HSE06 hybrid DFT run on TiAuAl (F-43m) finished: calculated minimum direct band gap = 1.245 eV
DFT-LDA run on magnesium gallate (#160) finished: calculated minimum direct band gap = 2.645 eV